We ran DFT-r2SCAN on Ca3HfSi2O9 in P21/c, no. 14 and found that its shear elastic modulus is 60 GPa and its elastic modulus (E) is 152 GPa.
We ran r2SCAN+rVV10 on a neutral Te vacancy in Ru2TeS3 in R3 and found that its vacancy-induced change in total magnetic moment is 0.00 μB.
When the (102) surface of Tb5Ag2Sb in I4/mcm is calculated with r2SCAN+rVV10, the γ_surf is 1.2 J/m^2.
We ran r2SCAN+U ΔSCF, scaled to measurement on SrSn(PO4)2 in C2/c, no. 15 and found that its estimated E_abs (Ce³⁺, lowest 4f→5d) is 4.11 eV.